[DD-RSH-CAM] HfZrO4 (space group Cmmm), yttrium substituting for hafnium (Y(Hf)): yttrium displacement from the lattice site in the +1 charge state = 0.11 Å